Simulation summary

| formula | case | theory | remark | result |
|---|---|---|---|---|
| Li adatom on free-standing 1H-phase MoS₂ monolayer with three missing S columns about a single ring | at the first-order saddle point of the penetration path | r2SCAN+rVV10 | - | atom-to-midplane distance of the sheet 0.08 Å; Bader charge on the Li atom 0.81 e; Hirshfeld moment on Li 0.07 μB; total magnetic moment 1 μB; d_min(Li–Mo) 2.22 Å; d_min(Li–S) 2.36 Å |
| gas-phase electron-impact dissociative ionization e + WCl₂Br₂ → WClBr₂⁺ + Cl + 2e | - | ωB97M-V//ωB97X-D3(BJ) | not checked against measurements; a ground state's spin is unsure | thermodynamic threshold energy at 0 K 11.98 eV |